| Formula | System | Method | Remark | Result |
|---|---|---|---|---|
| hydroxylated anatase TiO2(001), with 4.7 terminal OH per nm² | Cl atom (in Cl2HOTi; bonded to Ti; one of 2 alike) of the adsorbed product of the step O-TiCl3* + H2O → O-TiCl2(OH)* + HCl (earlier: TiCl4 binds at O-H and loses Cl as HCl), coverage 0.78 per nm² | r2SCAN on r2SCAN+rVV10 geometries | the real surface's full reconstruction is left out; the product may have lower forms | final-state Bader charge of Cl, including the core-hole charge 0.09 e |
| Si-terminated bare CoSi$_2$(111) surface (outermost trilayer Si-Co-Si) | Cl atom (bonded to Si of the surface) of reacted WCl6 (split into Cl5W (on Co and Si) and Cl (on Si)), coverage 0.91 per nm² | r2SCAN on r2SCAN+rVV10 geometries | other products may be lower | Bader effective charge of chlorine in the ground state -0.72 e; final-state Bader charge of Cl, including the core-hole charge -0.06 e; change in adsorbate Bader electron population from the ground state to the core-hole state (overestimates electron transfer) 0.49 |
| 2H-molybdenum disulphide | rhenium–chlorine defect pair (ReMo–ClS), 2H polytype, at the measured lattice, charge 0, atom: Cl with 2 Mo at 2.49 Å, 4 S at 2.97 to 3.21 Å and 1 Re at 3.12 Å, part of the defect | DFT (r2SCAN) | - | ground-state partial charge on chlorine from Bader analysis -0.52 e |
| bare, unpassivated (001) surface of the monoclinic polymorph of HfO$_2$ | Cl atom (bonded to 2 Hf of the surface) of reacted AlCl3 (split into AlCl2 (on Hf and O) and Cl (on Hf)), coverage 0.95 per nm² | r2SCAN on r2SCAN+rVV10 geometries | the surface is metastable, as it has a lower form; other products may be lower | Bader effective charge of chlorine in the ground state -0.69 e; final-state Bader charge of Cl, including the core-hole charge 0.04 e; change in adsorbate Bader electron population from the ground state to the core-hole state (overestimates electron transfer) 0.23 |
| θ-TaN(0001), with a full layer of NH in the places of the next N | Cl atom (in Cl3Ta; bonded to Ta; accepting an H bond from N; Cl-Ta 2.51 Å) of the adsorbed product of the step N-TaCl4* + H → N-TaCl3* + HCl (earlier: TaCl5 binds at N-H and loses Cl as HCl), coverage 1.12 per nm² | r2SCAN on r2SCAN+rVV10 geometries | an idealized termination; the program warned about the relaxation's electronic state; the product may have lower forms | Bader effective charge of chlorine in the ground state -0.69 e; final-state Bader charge of Cl, including the core-hole charge 0.01 e; change in adsorbate Bader electron population from the ground state to the core-hole state (overestimates electron transfer) 0.55 |